One Ne atom in compacted amorphous SiO2 (static structure, most stable location in one simulation box, center-to-nearest-atom distance in undisturbed glass: 2.77 Å, shortest contact: Ne···O 2.79 Å) was studied in r2SCAN+rVV10 (remark: the glass is a bond-switching model), where its Bader charge of Ne equals -0.02 e, its largest displacement of an atom of the glass equals 0.04 Å and its strain energy of the glass equals 0.00 eV.
An O atom (bonded to 1 Ga and 3 Zn; 3.40 Å from the defect) at interstitial H (charge +1; as a hydroxyl; nearest metals Zn at 2.4 Å, Zn at 2.4 Å, Zn at 2.5 Å, Zn at 2.7 Å and Zn at 2.8 Å) in amorphous In-Ga-Zn oxide (In:Ga:Zn = 1:1:4) was studied in r²SCAN (remark: not checked against measurements; a learned potential made the glass; without the cell's charged background, about 0.2 eV higher per unit of positive charge; with the core hole its sign may differ), where its initial-state O 1s binding-energy shift (relative to its element's mean in the defect-free film) equals 0.35 eV and its initial-state O 1s binding-energy shift (relative to the same atom without the defect) equals 0.06 eV.
the aqueous cleavage of the In-As bond of InCl2(H2O)-AsH2 (a cluster model of InAs) by OH⁻ (3 further explicit waters, etchant at 1 mol/L, hydrolysis) was studied in PBE0-D3(BJ)/SMD//B3LYP-D4 (remark: this method missed its lab check; the change with temperature is unreliable; the metal has fewer neighbors than in many solids, so may react far more easily than its film; the metal may hold too few waters; ωB97M-V's barriers on metals are below measured ones), where its log10 of the Eyring rate per bond in s⁻¹ (80 °C, 1 mol/L of etchant) equals -3.7.
Within CCSD(T)//ωB97X-D3(BJ), the splitting of a free WCl3 molecule into neutral WCl2 and Cl fragments (remark: not checked against measurements; a ground state's spin is unsure) is found to have a bond dissociation energy at 0 K of 4.37 eV.
the H2O/MgO(100) adsorption system with a bare substrate (molecularly adsorbed at 0.71 per nm²) was studied in HSE06-D3//r2SCAN+rVV10, where its adsorption energy (negative if bound) equals -0.64 eV.
Within optB88-vdW//rev-vdW-DF2, the reaction CN* → C* + N* on Si-terminated CoSi2(111) precovered with 16.1 Si per nm² (1.12 nm² cell) (remark: the same calculation in rev-vdW-DF2 missed its lab check on clean surfaces' barriers; the surface itself rearranges; the saddle has no imaginary mode on a rigid slab; the products may have a lower form, or attract) is found to have a reverse activation barrier from the separately adsorbed products of 0.63 eV.
the reaction Ti(N(CH3)2)3(Cp)* + H* → Ti(N(CH3)2)2(Cp)* + HN(CH3)2* on Si-terminated C49-TiSi2(021) (axes a < c < b) was studied in r2SCAN+rVV10//rev-vdW-DF2 (remark: this method puts whole depositions too far uphill), where its reaction energy (each species adsorbed separately) equals -1.14 eV.
the dissociation of adsorbed CH2CCH2 into adsorbed CH2CCH and H on Ru(10-11) was studied in r2SCAN+rVV10//rev-vdW-DF2 (remark: the same calculation in rev-vdW-DF2 missed its lab check), where its activation barrier from the adsorbed reactant equals 0.22 eV and its energy of the transition state relative to the gas-phase reactant equals -3.05 eV.
A hafnium self-interstitial (Hf_i) in m-HfO2 (total magnetic moment 0 μB for q = 0 and 1 μB for q = -1) was studied in r²SCAN (remark: this method missed its lab check), where its transition level above valence band (0/-1) equals 4.41 eV and its transition level below conduction band (0/-1) equals 0.18 eV.
Chlorotrimethylsilane adsorbed on bare (100) face of TiN (1.16 nm² of surface per supercell) was studied in transition-state theory on r2SCAN+rVV10 (remark: not checked against measurements; its electronic state is in doubt), where its Arrhenius activation energy of molecular desorption (250 °C) equals 0.61 eV, its log10 of the prefactor of molecular desorption in s⁻¹ (250 °C) equals 16.2, its log10 of the rate constant of molecular desorption in s⁻¹ (150 °C) equals 8.9, its log10 of the rate constant of molecular desorption in s⁻¹ (250 °C) equals 10.3, its log10 of the rate constant of molecular desorption in s⁻¹ (350 °C) equals 11.2 and its log10 of the rate constant of molecular desorption in s⁻¹ (450 °C) equals 11.9.
Within ωB97M-V/SMD//B3LYP-D4, H2F3⁻-mediated Si–Ge bond scission in the SiGe model cluster SiH2(GeH3)-GeH3 in water (plus 3 explicit H2O, etchant conc. 1 M, proceeding associatively) (remark: this method missed its lab check; no saddle was found, so a constrained structure stands in for it) is found to have a Gibbs energy of the second transition state relative to the separated reactants (Si-Ge breaks, 25 °C) of 84.4 kJ/mol.
the gas-phase dissociation SiF3(Me-amd)⁻ → SiF3⁻ + Me-amd (Me-amd: N,N'-dimethylacetamidinato) was studied in ωB97M-V//ωB97X-D3(BJ) (remark: not checked against measurements; the ion is at best metastable; a dipole-bound anion wouldn't show in this basis), where its dissociation energy at 0 K equals 2.17 eV.
Within PBEsol+SOC + Landauer transport, the Σ27 (552)[1-10] symmetric tilt grain boundary in CsCl-type IrAl (remark: the same calculation in r2SCAN missed its lab check on pure metals' clean boundaries; a lower structure may exist; may not be converged) is found to have a specific resistance of 11.5 fΩ m², a mean electron reflection probability of 77.9 % and a Landauer conductance per area of 0.06769 ×10¹⁵ S/m².
Within B3LYP-D4/C-PCM with no outer waters, the aqueous [BF3(OH)]⁻ ion (tetrahedral shape, 2S + 1 = 1) is found to have a shortest bond length from B to F of 1.420 Å, a longest bond length from B to F of 1.430 Å and a bond length from B to hydroxide of 1.436 Å.
Within CCSD(T)//ωB97X-D3(BJ), the gas-phase ion-pair formation e⁻ + CrS → Cr⁺ + S⁻ + e⁻ (remark: not checked against measurements) is found to have a thermochemical threshold energy at 0 K of 7.92 eV.
a freestanding (112)-oriented tetragonal Hf0.5Zr0.5O2 (P42/nmc) thin film with a thickness of 4 cation layers (Miller indices referred to a 3.6 × 3.6 × 5.2 Å cell, alternating Hf and Zr planes, clean surface) was studied in r2SCAN on r2SCAN+rVV10 geometries (remark: not checked against measurements), where its energy of the crystal that it was cut from relative to the bulk monoclinic (P21/c) phase equals 114.1 meV per cation.
Within RPBE//r2SCAN+rVV10, the etch step *Cu + *H → CuH(g) (the Cu is an adatom, and takes H from the terrace) on (111) surface of copper carrying 1.1 H per nm² on the terrace (periodic surface cell, 0.88 nm² in area) (remark: not checked against measurements; a higher saddle may lie on the way) is found to have an activation barrier of 0.24 eV and an overall barrier (largest rise from any state to a later one, desorption included) of 1.77 eV.
the elementary step SiClN(CH3)2* → N(CH3)2* + SiCl* on Si-terminated IrSi(011) (b < a < c setting) was studied in harmonic transition-state theory on rev-vdW-DF2 (remark: this method missed its lab check on barriers), where its log10 of the forward rate constant in s⁻¹ (200 °C) equals 6.0, its log10 of the forward rate constant in s⁻¹ (300 °C) equals 7.4, its log10 of the forward rate constant in s⁻¹ (400 °C) equals 8.3 and its log10 of the backward rate constant in s⁻¹ (300 °C, per site at unit coverages) equals 11.2.
Within B2GP-PLYP-D3(BJ)//ωB97X-D3(BJ), the gas-phase dissociative ionization e⁻ + GeMe3(OMe) → GeMe2(OMe)⁺ + CH3 + 2 e⁻ (remark: not checked against measurements) is found to have a thermochemical threshold energy at 0 K of 9.63 eV.
Within r²SCAN, substitutional Mg on the Al site at the (10-10) IDB* in hexagonal AlN (P63mc, hexagonal) (in the q = -1 charge state) is found to have a Bader charge of Mg (on the site nearest the fault plane) of 1.69 e, a distance from Mg to its nearest atom (on the site nearest the fault plane) of 1.996 Å, a Bader charge of Mg (far from the fault) of 1.69 e and a distance from Mg to its nearest atom (far from the fault) of 2.018 Å.
an O vacancy holding one H in amorphous In-Ga-Zn oxide (In:Ga:Zn = 2:3:1) (mean over sites) was studied in HSE06 (relaxed in HSE06) (remark: a learned potential made the glass; not checked against measurements; leaves out levels buried in the valence band, so may be too shallow; some of its traps are shallow in r2SCAN, and may ionise in a larger cell), where its filled Kohn-Sham defect level relative to the conduction band minimum (charge -1) equals -1.16 eV.
The reaction pyridine → C5H5N(H)* (in which the surface's O-H bond parts, with what it took from the surface in brackets) on Mo native oxide, modeled as a-MoO3 with 4.1 OH/nm² (lateral cell area 1.46 nm², under 10 Pa of gas) was studied in transition-state theory on rev-vdW-DF2//r2SCAN+rVV10 (remark: this method missed its lab check on sticking probabilities; no saddle was found; one patch of a glass that a learned potential made; other bonds change too; the product can fall back, so it assumes a further step that takes 1 s), where its log10 of the net rate per site in s⁻¹, ignoring competing reactions (150 °C) equals 4.4, its log10 of the net rate per site in s⁻¹, ignoring competing reactions (250 °C) equals 1.9, its log10 of the net rate per site in s⁻¹, ignoring competing reactions (350 °C) equals -0.4 and its log10 of the net rate per site in s⁻¹, ignoring competing reactions (450 °C) equals -2.0.
Within LDA, tin-doped tetragonal-phase ZrO2 (P42/nmc), doping level 18.8% of cation sites (fully relaxed, single Zr26Sn6O64 SQS) (remark: not checked against measurements) is found to have a shortest edge of the pseudocubic cell of 5.039 Å, a middle edge of the pseudocubic cell of 5.040 Å and a longest edge of the pseudocubic cell of 5.163 Å.
Within r²SCAN, silicon-site beryllium (Be_Si) in 4H-CSi (polytype 4H, h site of the Si sublattice, defect charge -2) is found to have a displacement of Be from the lattice site of 0.00 Å.
A Ga atom (bonded to 4 O at 1.79 to 1.89 Å) in amorphous In-Ga-Zn-O (In:Ga:Zn = 1:4:1) (no defects, quench #1) was studied in HSE06 on r2SCAN geometries (remark: such values missed their lab check; a learned potential made the glass), where its quadrupole coupling C_Q of ⁷¹Ga equals 16.8 MHz.
the polar dissociation of an isolated HfCl3Br molecule to HfCl3⁺ and Br⁻ by electron impact was studied in r2SCAN-D4//ωB97X-D3(BJ) (remark: not checked against measurements), where its thermochemical threshold energy at 0 K equals 9.02 eV.
Within r2SCAN + harmonic transition-state theory, missing N atom near the interface of a SiO2 film on GaN(1-100) (0.5 Å into the GaN from interface 1, total charge +1, reaction: the N vacancy + H2 → 2 H on its cations) (remark: one path at one site in one model; the start is hardly a minimum; the reactants have a lower arrangement; the start differs between HSE06 and r2SCAN; only H's modes are counted, with one too many at the saddle; no tunnelling; not checked against measurements) is found to have a kinetic isotope effect on the forward rate, hydrogen over deuterium (at 125 °C) of 1.0 and a kinetic isotope effect on the forward rate, hydrogen over deuterium (at 400 °C) of 1.0.
An O atom (bonded to 2 In, 1 Ga and 1 Zn; 3.61 Å from the defect) at interstitial H (charge -1; as a hydroxyl; nearest metals Ga at 2.2 Å, In at 2.5 Å, Zn at 2.6 Å, Ga at 2.7 Å and Ga at 2.8 Å) in InGaZnO4 (amorphous, quench rate = 3 K/ps) was studied in r²SCAN (remark: such values missed their lab check; a learned potential made the glass; it may ionize in a larger cell; metals trap two of the electrons, and in HSE06 such forms are almost never as stable as charge +1; includes a lasting rearrangement of the glass), where its quadrupole coupling C_Q of ¹⁷O equals -3.86 MHz and its field-gradient asymmetry η equals 0.26.
a SrTiO3/SrSnO3 superlattice (perovskite structure, (111) orientation) (alternating slabs of 1 and 1 cation planes, no applied stress, P21/c, pseudocubic basis (a ≤ b ≤ c)) was studied in LDA (remark: the same calculation in r2SCAN+rVV10 missed its lab check; omits the quantum motion that keeps real SrTiO3 non-polar), where its soft-mode frequency along a equals 152 cm-1, its soft-mode frequency along b equals 148 cm-1, its soft-mode frequency along c equals 148 cm-1, its soft-mode share of the ionic permittivity along a equals 0.24, its soft-mode share of the ionic permittivity along b equals 0.10 and its soft-mode share of the ionic permittivity along c equals 0.10.
HfO2:Ba (Pca2₁, 6.25% cation-site substitution, 3.12% of O sites vacant for charge balance) (fully relaxed, single Hf30Ba2O62 SQS) was studied in r2SCAN+rVV10 (remark: not checked against measurements), where its calculated band gap (counting any defect levels) equals 4.37 eV.
Within r²SCAN, an O atom (bonded to 4 In; 3.52 Å from the defect) at an O vacancy holding one H (charge +1; as H on metal; the missing O was bonded to 3 In; nearest metals In at 2.0 Å, In at 2.1 Å, In at 2.2 Å, In at 3.7 Å and In at 3.7 Å) in amorphous In-Ga oxide (In:Ga = 3:1) (remark: not checked against measurements; a learned potential made the glass; without the cell's charged background, about 0.2 eV higher per unit of positive charge; with the core hole its sign may differ) is found to have an initial-state O 1s binding-energy shift (relative to its element's mean in the defect-free film) of 0.13 eV and an initial-state O 1s binding-energy shift (relative to the same atom without the defect) of 0.02 eV.
LuNi (Pnma) (r2SCAN structure, axes b < c < a) was studied in r2SCAN + Boltzmann transport with a constant mean free path (remark: not checked against measurements), where its transverse orbital magnetoresistance Δρ/ρ (averaged over three axes, with field times mean free path at 100 T nm) equals 1.0 %, its transverse orbital magnetoresistance Δρ/ρ (averaged over three axes, with field times mean free path at 1000 T nm) equals 31 %, its longitudinal orbital magnetoresistance Δρ/ρ (averaged over three axes, with field times mean free path at 100 T nm) equals 0.68 % and its longitudinal orbital magnetoresistance Δρ/ρ (averaged over three axes, with field times mean free path at 1000 T nm) equals 18 %.